First-principles data

formula; symmetry; system; functional; remark; result
SbNS₂F₆; C2/m, #12; (111̄) surface plane; r2SCAN+rVV10; -; surface energy 0.16 J/m²
ZnAlAsSe; R3m; -; r2SCAN; -; volume 22.8 Å³ per atom
Mn₄Fe₂Ga₃; P3̄m1, #164; -; r2SCAN; -; "width of the hyperbolic range of photon energy 0.00 eV; chroma C* 3; lightness L* 76; redness a* 1; yellowness b* 3; least plasma energy over polarisations 4.93 eV"
CdAlBiTe; Pca2₁, #29; -; HSE06; -; calculated band gap 0.92 eV
Sc₂GaTe; P6₃/mmc, #194; -; r2SCAN; -; volume 23.8 Å³ per atom
ordered Mg₀.₅Cd₀.₅GeAs₂; I4̄, #82; -; r2SCAN; -; "density 4.84 g/cm³; energy above competing phases 3 meV/atom; cohesive energy 3.01 eV/atom"
ZrTa3N4; Pm-3m; -; r2SCAN; -; "least plasma energy over polarisations 10.00 eV; ratio of the second-greatest to the greatest of the three principal plasma energies 1; share of sunlight that a flat surface absorbs 8 %; transmittance of daylight through a film 10 nm thick 35 %; plasmonic quality −ε1/ε2 at 633 nm 4.77; reflectance at 633 nm 92 %"
Ta4Nb4Ru; R3; (21-31) surface; r2SCAN+rVV10; -; surface energy 3.07 J/m²
PbW₂O₈; P2/c, #13; (111) surface plane; r2SCAN; -; surface energy 0.52 J/m²
Zr₃SnO₈; P4̄3m, #215; -; HSE06; -; "calculated least direct gap 5.83 eV; calculated band gap with spin-orbit coupling 5.77 eV"
MnVSbO₆; Pbcn, #60; -; Boltzmann equation in r2SCAN+U; without scattering by spins; "ratio of the lattice thermal conductivity in r2SCAN+U at 300 K in the best direction to that in the worst 2.69; lattice thermal conductivity in r2SCAN+U at 300 K in the worst direction 4.13 W/(m K); mean lattice thermal conductivity at 300 K by the Boltzmann equation in r2SCAN+U 7.56 W/(m K)"
FeAl₂S₄; P3̄m1, #164; temperature: 300, mass of: Al, mass: 69.7; Boltzmann equation in r2SCAN+rVV10, with Al's mass set to 69.7; -; "mean width of the phonons, as a share of their frequency, at 300 K by the Boltzmann equation in r2SCAN, with one element's mass changed 2.36 %; share of the lattice thermal conductivity that is tunnelling between modes at 300 K by the Boltzmann equation in r2SCAN, with one element's mass changed 1.37 %; share of the heat-carrying phonons' scattering that is by four-phonon collisions at 300 K by the Boltzmann equation in r2SCAN, with one element's mass changed 7.3 %; free path beyond which half of the heat is carried at 300 K by the Boltzmann equation in r2SCAN, with one element's mass changed 47.4 nm"
Y3Pd2Au3; P4/mmm; -; r2SCAN; -; bulk modulus 105 GPa
FeCo₅Ga₂; I4/mmm, #139; -; r2SCAN+rVV10; -; net moment 1.36 μB per atom
ScPtGe; Pnma, #62; (101) surface plane; r2SCAN+rVV10; -; work function 3.75 eV
Ag₂CdSiTe₄; I4̄, #82; -; r2SCAN+rVV10; -; "lowest optical vibration at Γ 21 cm⁻¹; highest vibration at Γ, with the longitudinal shift 344 cm⁻¹; largest principal static permittivity 11.3"
Ga₅As₃Se₃; Cm, #8; -; r2SCAN+rVV10; -; "shear modulus 35 GPa; Young's modulus 86 GPa"
Ca5Ni2Sb; I4/mcm; -; the bands' velocities (r2SCAN, with PBEsol's spin-orbit correction); -; plasma energy in r2SCAN 2.12 eV
Ca₂UF₈; I4/mmm, #139; -; r2SCAN+U; -; volume 15.1 Å³ per atom
AgCd₂InS₄; Cm, #8; (001) surface plane; r2SCAN; -; surface energy 0.41 J/m²
Y8TiN6; R-3; -; PBEsol; -; net moment 0.00 μB per atom
Tl₂Nb₃Se₆; R32, #155; -; r2SCAN; -; "plasma frequency along a 2.27 eV; plasma frequency along b 2.27 eV; plasma frequency along c 0.34 eV"
WReCoB₂; Imm2, #44; (112) surface plane, non-spin-polarized; r2SCAN; -; surface energy 2.88 J/m²
double perovskite La₂NiOsO₆; -; (010) surface plane; r2SCAN; -; surface energy 1.27 J/m²
Tb₂Co₂In; Cmmm, #65; -; r2SCAN; 4f moments left out; "largest atomic moment 1.53 μB; magnetisation 0.00 T; size of the spin polarisation at Fermi level 0.00 %; lead of parallel spins over the best other order -30 meV per magnetic atom"
ordered MgGe₀.₅Si₀.₅N₂; Pc, #7; -; r2SCAN+rVV10; -; net moment 0.00 μB per atom
NaGaTe2; I4/mcm; -; DD-RSH-CAM with spin-orbit coupling; -; calculated band gap 1.13 eV
Zn₂PN₃; Cmc2₁, #36; -; r2SCAN; -; "Debye mean of the sound speeds 4.91 km/s; highest sound speed in any direction 8.29 km/s; lowest sound speed in any direction 4.12 km/s; acoustic impedance of a polycrystal 42.5 MRayl; least lattice thermal conductivity at 300 K by Cahill's model 1.45 W/(m K)"
TlGaTe₂; I4/mcm, #140; -; AMSET without the carriers' screening of phonons (r2SCAN's bands fitted to HSE06's, with spin-orbit coupling); -; "mobility of holes at 600 K by AMSET 8 cm²/(V s); peak power factor with holes at 600 K by AMSET 4.3 μW/(cm K²); Seebeck coefficient with 10¹⁹ holes per cm³ at 600 K by AMSET 376 μV/K; peak figure of merit with holes at 600 K for an assumed lattice 0.21; mobility of holes at 600 K by AMSET along the second-best axis 10 cm²/(V s); rate at which polar phonons scatter holes in the pure crystal at 600 K 339.5 per ps"
Sc₅O₇; C2/m, #12; -; phonons alone in r2SCAN, at 300 K; -; "mean free path of electrons at 300 K in r2SCAN, with any correction for spin-orbit coupling 7.0 nm; phonon-limited resistivity at 300 K 56.20 μΩ cm"
Cs₃AuO; P6₃/mmc, #194; -; r2SCAN+rVV10; -; "density 5.71 g/cm³; energy above competing phases -16 meV/atom; cohesive energy 2.67 eV/atom"
YAlGeO₅; Pbam, #55; -; HSE06; -; "calculated least direct gap 5.95 eV; calculated band gap with spin-orbit coupling 5.95 eV"